Computed values

- diamond (C), Cu$_{\mathrm{C}}$, net spin 3 μB at charge 0 and 2 μB at charge -1: HSE06 hybrid DFT (remark: such energies were too low in their lab check) vertical emission energy for radiative capture of an electron by the defect in charge state 0 2.42 eV, vertical absorption energy for exciting an electron from the defect at charge -1 to the conduction band 2.78 eV, E$_{em}$^vert (h⁺ capture, initial q = -1) 2.51 eV, vertical hole photoionization energy of the defect in charge state 0 2.87 eV
- the reaction Ti(HF)(NH)F3* → Ti(NH)F3* + HF* on N/Ti-terminated TiN(100): RPBE//rev-vdW-DF2 (remark: freeing the products takes more than this barrier; a reactant or product has no intact minimum) activation barrier relative to the adsorbed reactant 0.09 eV
- gaseous CuClBr, name: bromochlorocopper: ωB97M-V//ωB97X-D3(BJ) (remark: not checked against measurements) adiabatic ionisation energy to the rearranged cation 10.00 eV
- monoclinic HfO$_2$, Al$_{\mathrm{Hf}}$, charge +1, spin 1, about C1 symmetry, nucleus: O with 1 Al at 1.99 Å and 3 Hf at 2.20 to 2.55 Å, 3.07 Å from the atom with the most spin: DD-PBE0 on HSE06 geometries (remark: a lower, rearranged state exists) isotropic hyperfine parameter a for ¹⁷O -7.49 MHz, A$_{dip}$(¹⁷O) (A∥ = A$_{iso}$ + 2A_dip) -7.28 MHz, quadrupolar coupling constant χ of oxygen-17 -1.99 MHz, Voronoi atomic spin population ρ 0.087 electrons
- Si(100)-(2×1), with one H on each dimer atom, etch step F2(g) → 2 F (together on a further Si), with the surface's Si-Si and Si-H parted (the first reaction of F2 near the Si-Si dimer bond of (*Si)2(*SiH)SiF), 1.18 nm² cell: RPBE//r²SCAN+rVV10 (remark: r2SCAN+rVV10 missed its lab check on barriers; another bond may react more easily; other bonds change too; the saddle may be that of another motion) transition-state energy relative to the final state, E$_{TS}$ − E$_{FS}$ 6.66 eV
- clean (0001) surface of ruthenium, reaction MoO2Cl2 → MoOCl2* + O* at a full inhibitor layer of bis(dimethylamino)dimethylsilane (bound by SiMe2(NMe2)2 → SiC6H17N2* + ½ H2; 1.9 per nm²), 1.57 nm² cell, gas at 10 Pa: transition-state theory on r²SCAN+rVV10 (remark: not checked against measurements; from a constrained structure, not a true saddle; the adsorbed precursor is ionized, so this holds only at about one per cell; the inhibitors move aside, over an unknown barrier; the rate leaves out the wait in a deeper state, so may be far too fast; the top may be a constrained point on the way into the layer; with estimated vibrations) log10(A / s⁻¹) for the reaction from the adsorbed state at 400 °C 12.2, log10(k/s⁻¹) from the adsorbed state at 400 °C 10.3
- Zr-doped anatase TiO$_2$ (3 Zr replacing Ti per 8 f.u.), one quasi-random cell, stress-free, space group P2, the ideal anatase cell's axes a ≤ b, single domain at 0 K and fixed strain: DFT-LDA (remark: the same calculation in r2SCAN+rVV10 missed its lab check) average static dielectric constant 66.3, total (electronic + ionic) dielectric constant along a 88.4, static permittivity in the b direction 88.4, static dielectric tensor component ε$_{cc}$ 22.3
- imidazole adsorbed on bare θ-TaN(0001), ending in Ta, coverage 1.12 per nm², intact: rev-vdW-DF2 (remark: the surface is metastable, as it has a lower form) shortest bond length between an N atom of the adsorbate and an Ta atom of the surface 2.07 Å
- oxygen vacancy near the Al$_2$O$_3$/GaN(0001) interface, 3.6 Å into the amorphous Al2O3 from interface 1, the Ga face, (0001), of GaN against Al2O3, at a site bonded to 3 Al: TASK (remark: one site in one model; shallow levels aren't counted; a lower structure may be missing) stable charge state at the VBM of GaN 2 e, equilibrium charge state with E$_F$ at the conduction band edge of GaN 0.00 e
- Cu (Fm-3m), free-standing 3.1 nm thick (111) film, 15 atomic layers, 300 K, current along [10-1]: PBEsol on rescaled r²SCAN geometries (remark: not checked against measurements) ballistic conductance per unit width G/W 46.8 G₀/nm, G$_{ballistic}$/A 1.18 ×10¹⁵ S/m², ballistic G/A as a fraction of the bulk value 0.994, relative conductivity σ/σ$_{bulk}$ (constant-τ approximation, same τ for both) 0.935
- a-InGaZnO (In:Ga:Zn = 1:3:6), O atom (neighbours Zn at 1.86 Å (which has 3 O), Ga at 1.89 Å (4 O), Zn at 1.95 Å (3 O), Zn at 2.17 Å (3 O); 2.7 Å from the defect) at an O vacancy (charge 0; the missing O was bonded to 1 Ga and 2 Zn; nearest metals Zn at 1.6 Å, Ga at 1.6 Å, Zn at 2.2 Å, Zn at 2.6 Å and Ga at 3.3 Å), 1 eV broadening, energy scale calibrated to ZnO's measured peak: LAK with a full core hole on r²SCAN geometries (remark: such values missed their lab check; a learned potential made the glass) leading-edge position of the O K-edge XAS at σ$_{abs}$ = 0.25 Mb 532.33 eV, normalized first moment of the O K-edge XAS spectrum over 528–548 eV 539.03 eV, O K-edge NEXAFS peak position (1st of 2) 534.9 eV, absorption peak position E$_{peak}$ at the O K edge (peak 2 of 2) 543.9 eV
- V_O with 2 added H near the a-HfO$_2$/a-In$_2$O$_3$ interface, 1.3 Å into the amorphous In2O3 from interface 1: HSE06 hybrid DFT (remark: one site in one model; a nearby site is lower; a lower state of another sort isn't counted; a lower structure may be missing; the passivant doesn't stay bonded at the defect; not checked against measurements) BE (positive if bound) vs. 2 separate interstitial H 4.9 Å into a-In$_2$O$_3$, E$_F$ set at the a-In$_2$O$_3$ VBM -2.11 eV, binding energy of 2 H atoms relative to separate interstitials 4.9 Å into amorphous In$_2$O$_3$ (positive if bound), Fermi level in the middle of the amorphous In$_2$O$_3$ band gap -2.11 eV, binding energy (positive if bound) relative to 2 separate atoms of interstitial H 4.9 Å into the amorphous In$_2$O$_3$, Fermi level at the CBM of amorphous In$_2$O$_3$ -2.11 eV
- reaction Ni(dmap)2* + H* → Ni(dmap)* + Hdmap* on Ni-terminated δ-Ni2Si(100) (axes b < a < c), Hdmap: 1-dimethylamino-2-propanol, dmap: 1-dimethylamino-2-propoxide: optB88-vdW//rev-vdW-DF2 (remark: the same calculation in rev-vdW-DF2 missed its lab check; a lower path, on which other bonds change too, may exist; only an estimate, as no saddle converged) activation energy E$_a$ (reference: reactants adsorbed separately) 1.22 eV
- neutral Ne atom interacting with a neutral La atom in vacuum, lowest electronic state found, classical scattering by the repulsive part of the potential, by centre-of-mass energy: scalar-relativistic MP2 (remark: not checked against measurements; less sure, as one determinant describes the pair poorly) momentum-transfer cross section at 100 eV 3.52 Å², momentum-transfer cross section at 300 eV 2.10 Å², momentum-transfer cross section at 1000 eV 1.07 Å², momentum-transfer cross section at 3000 eV 0.498 Å²
- am-InGaZnO$_4$, In atom (with a share of the trapped electrons; neighbours O at 2.17, 2.18, 2.22 and 2.25 Å; nearest metal In at 2.94 Å; 3.19 Å from the defect) at interstitial H (charge -1; as a hydroxyl; nearest metals Zn at 2.2 Å, Ga at 2.2 Å, Ga at 2.6 Å, Zn at 2.8 Å and In at 3.1 Å): LAK ΔSCF on r²SCAN geometries (remark: not checked against measurements; a learned potential made the glass; metals trap two of the electrons, and in HSE06 such forms are almost never as stable as charge +1; includes a lasting rearrangement of the glass; without the cell's charged background, about 0.2 eV higher per unit of positive charge) ΔBE(In 3d) relative to the In mean in the defect-free film -0.06 eV
- gas-phase dissociation InMe2(OCH2CF3)⁺ → InMe2⁺ + OCH2CF3: ωB97M-V//ωB97X-D3(BJ) (remark: not checked against measurements) D(0 K) 0.85 eV
- monoclinic ZrO$_2$, N$_{\mathrm{O}}$–Ta$_{\mathrm{Zr}}$ pair, charge 0, at a 4-fold site of O, C1 symmetry: HSE06 at r²SCAN's lattice d(N–Ta) at the defect 1.977 Å
- amorphous SiO$_2$ with a surface OH density of 4.1 nm⁻², O atom (in C7H8OSi; bonded to C and Si; accepting an H bond from O) of the adsorbed product of the step O-H* + O-SiPh(OMe)2* → (O)2SiPh(OMe)* + MeOH (earlier: SiPh(OMe)3 binds at O-H and loses OMe as MeOH), coverage 0.69 per nm²: r²SCAN on r²SCAN+rVV10 geometries (remark: one small patch, and a learned potential made the glass; the surface is metastable, as it has a lower form; the product may have lower forms) ground-state Bader charge of O -1.39 e, Bader charge on core-ionised O, counting the hole's positive charge -0.79 e, adsorbate Bader electron gain in the core-hole state (overstates charge transfer) 0.11
- the reaction Ta(C2H5)Cl4* → TaCl4* + C2H5* on Al-terminated Al3Ta(110): rev-vdW-DF2 breaking Ta-C bond distance at the TS 3.16 Å, modulus of the imaginary harmonic frequency of the transition structure on a rigid slab 68 cm^-1, total net Bader charge of the adsorbed species in the TS geometry -2.37 e, E$_{ZPE}$(TS) − E$_{ZPE}$(IS) -0.04 eV
- intralayer Ti interstitial in free-standing monolayer 2H-WSe$_2$: dielectric-dependent range-separated hybrid r²SCAN (remark: the same atoms are lower as another defect; such values missed their lab check) donor level (+1/0) above E$_v$ 0.47 eV, donor level (+1/0) below E$_c$ 2.11 eV, (+1/0) transition level referenced to vacuum -5.30 eV, acceptor level (0/−1) above E$_v$ 2.13 eV, acceptor level (0/−1) below E$_c$ 0.45 eV, (0/-1) transition level referenced to vacuum -3.64 eV
- dissociation of CCl$_3$Br into CCl$_2$Br and Cl in the gas phase: PBE0-D3(BJ)//ωB97X-D3(BJ) (remark: not checked against measurements) 0 K bond dissociation energy 2.78 eV
- Si(NH$_2$)(OH)$_2$-N(SiH$_3$)$_2$ cluster model of silicon nitride at the third transition state of Si–N cleavage by HF$_2$⁻(aq), 3 further explicit waters, etchant at 1 mol/L, associative path; at this point: H transfer: ωB97M-V/SMD//B3LYP-D4 Wiberg bond order (WBO) of the silicon–nitrogen bond to the leaving group 0.42, intrinsic atomic orbital (IAO) charge on the Si center 1.85 e, q$_{IAO}$(leaving N) -1.19 e
- reaction MoF6(g) + 3/4 Si2Cl6(g) + 9/4 H2(g) → Mo(s) + 3/2 SiF4(g) + 9/2 HCl(g): ωB97M-V with measured sublimation enthalpies (remark: this method missed its lab check) heat of reaction at 298 K (ΔH) -5.16 eV
- hydrogen adatom on a free-standing trigonal-prismatic (2H) MoTe$_2$ monolayer: r²SCAN+rVV10 q at E$_F$ = E$_{VBM}$ + E$_g$/2 1 e
- aqueous cleavage of the Ge-Si bond of Ge(OSiH3)3-SiH3 (a cluster model of SiGe under its native oxide) by water, 3 further explicit waters, in pure water, direct path with no adduct: ωB97M-V/SMD//B3LYP-D4 (remark: this method missed its lab check) electronic energy of the pre-reaction complex with respect to the separated reactants -25.9 kJ/mol, electronic energy of the transition state relative to the separated reactants (Ge-O forms, Ge-Si breaks and H transfer) 141.2 kJ/mol, ΔE$_{el}$(separated reactants → product complex) -31.5 kJ/mol
- wurtzite GaN co-doped with Sr (4.17% of cation sites) and Si (4.17% of cation sites), stress-free, one quasi-random Ga44Sr2Si2N48 cell, single domain: r2SCAN meta-GGA (remark: not checked against measurements) elastic modulus C11 333 GPa, elastic modulus C12 127 GPa, elastic modulus C13 99 GPa, elastic modulus C33 368 GPa, elastic modulus C44 90 GPa
- model native oxide of W: a-WO$_3$, 4.1 OH nm⁻², reaction MoOCl4 → MoOCl3* + Cl*, 1.46 nm² cell, gas at 10 Pa: transition-state theory on r²SCAN+rVV10 (remark: this method missed its lab check on sticking probabilities; one patch of a glass that a learned potential made; the product can fall back, so it assumes a further step that takes 1 s; with estimated vibrations) log₁₀ of the net reaction rate per surface site (s⁻¹) at 150 °C, side reactions ignored -0.7, log₁₀ of the net reaction rate per surface site (s⁻¹) at 250 °C, side reactions ignored -3.3, log₁₀ of the net reaction rate per surface site (s⁻¹) at 350 °C, side reactions ignored -5.1, log₁₀ of the net reaction rate per surface site (s⁻¹) at 450 °C, side reactions ignored -6.4
- single Zr adatom on freestanding monolayer graphene with a divacancy edged by 4 alternating N and O dopants: r²SCAN+rVV10 (remark: not checked against measurements; a trap on the path costs more to leave; assumes that the spin changes freely; leaving the opening costs more) ΔE‡ for passage through the sheet, relative to the landing site 2.62 eV
- reaction Al(EtCp)(CH3)2* → Al(EtCp)(CH3)* + CH3* on Al-terminated RuAl(100): optB88-vdW//rev-vdW-DF2 (remark: this method puts whole depositions too far uphill) reaction energy at infinite separation of the adsorbed species 0.15 eV
- gaseous Pd(PMe3)3: PBE0-D3(BJ) dipole moment 0.21 D, E$_{HOMO}$ -4.63 eV, computed HOMO-LUMO energy gap 4.27 eV, ZPE 896.4 kJ/mol, S°(298 K) 698 J/(mol K), harmonic ν̃ of the most intense IR band 949 cm^-1
- gas-phase reaction AlH3(PMe3) → AlH3 + PMe3: a collision-limit estimate on PBE0-D3(BJ) (remark: not checked against measurements) upper limit of log10 k∞ (k∞ in s⁻¹) at 200 °C 3.5, upper limit of log10 k∞ (k∞ in s⁻¹) at 300 °C 5.8, upper limit of log10 k∞ (k∞ in s⁻¹) at 400 °C 7.5
- electron-induced heterolytic cleavage SiH$_3$ → SiH$_2$⁺ + H⁻ in the gas phase: B2GP-PLYP-D3(BJ)//ωB97X-D3(BJ) (remark: not checked against measurements) thermochemical threshold at 0 K 11.34 eV